Calculated properties

| Crystal | Space group | Method | Result |
|---|---|---|---|
| BaBr4Mg | I41/a | r²SCAN+rVV10 | hole effective mass in the ab plane 2.2 m_0; effective mass of holes in the c direction 42 m_0 |
| VCl3·6H2O | P21/c | r²SCAN+U+rVV10 | hole effective mass mh* at 8° from the (100) normal 8.0 m_0; hole effective mass at 8° from the c axis 12 m_0; hole eff. mass (b direction) 19 m_0 |
| Ba3H4S5 | P-3m1 | r²SCAN+rVV10 | hole effective mass in the ab plane 1.9 m_0; effective mass of holes in the c direction 16 m_0 |
| Cs3HoSe6Tm2 | C2/m | r²SCAN+rVV10 | effective hole mass parallel to a 0.53 m_0; hole eff. mass (b direction) 0.53 m_0; effective hole mass along the ab-plane normal 4.2 m_0 |
| H6Na2O6Pb | R-3 | r²SCAN+rVV10 | hole effective mass in the ab plane 5.1 m_0; effective mass of holes in the c direction 9.1 m_0 |
| C2H9MnNO7P2 | Cc | r²SCAN+U+rVV10 | hole eff. mass (b direction) 37 m_0 |
| SrCa7Mn6Cr2O23 | P1 | r²SCAN+U | effective hole mass along a direction 2° from the a axis 4.0 m_0; hole effective mass mh* at 2° from the b* axis 28 m_0 |
| F4NaRh | P21/c | r2SCAN | effective mass of holes in the c direction 5.0 m_0; hole eff. mass (b direction) 17 m_0; effective mass of holes normal to the (100) plane 28 m_0 |
| AlCdIO6 | P-31c | r2SCAN | hole effective mass in the ab plane 6.3 m_0; effective mass of holes in the c direction 3.7 m_0 |
| BaFeNa2O8V2 | C2/m | r²SCAN+U | effective hole mass parallel to a 2.0 m_0; hole eff. mass (b direction) 4.3 m_0; effective mass of holes in the c direction 7.8 m_0 |
| CsNaSi2O5 | Pna21 | r2SCAN | effective mass of holes in the c direction 38 m_0 |
| Cu3F7Na | C2/c | r2SCAN | hole eff. mass (b direction) 12 m_0 |
| ErTmO2(CN2) | P3m1 | r2SCAN | hole effective mass in the ab plane 2.6 m_0; effective mass of holes in the c direction 3.8 m_0 |
| KLaS4Ti | P21/m | r²SCAN+rVV10 | hole eff. mass (b direction) 0.61 m_0; hole effective mass along a direction 14° from [10−1] 2.1 m_0; hole effective mass along [101] 8.0 m_0 |
| orthorhombic perovskite KNbO3 | - | r2SCAN | effective hole mass parallel to a 1.3 m_0; effective mass of holes in the c direction 2.4 m_0; hole eff. mass (b direction) 2.6 m_0 |
| CaO12Pt2Sr7 | R32 | r2SCAN | hole effective mass in the ab plane 3.0 m_0; effective mass of holes in the c direction 1.8 m_0 |